DFT results

rev-vdW-DF2 with HSE06 band edges run on cubic Ga7AlAs8 (No. 216), Ta_i defect, an ordered alloy, with the pure elements as reservoirs (remark: a lower state may be missing; not checked against measurements) finished: formation energy with Fermi level in mid gap = 3.91 eV, most stable charge with Fermi level in mid gap = 1 e
HSE06 run on Ge4Se3S (P-1), Ru on Ge's site, an ordered alloy, on the 2i site with 1 S + 2 Se neighbours at a mean 2.53 Å, with the pure elements as reservoirs (remark: a hybrid suits this metal reservoir poorly; not checked against measurements) finished: formation energy with Fermi level in mid gap = 0.12 eV, most stable charge with Fermi level in mid gap = 0.00 e, formation energy with Fermi level at valence band top (charge 0) = 0.12 eV, formation energy with Fermi level at valence band top (charge -1) = 1.22 eV, formation energy with Fermi level at valence band top (charge -2) = 2.47 eV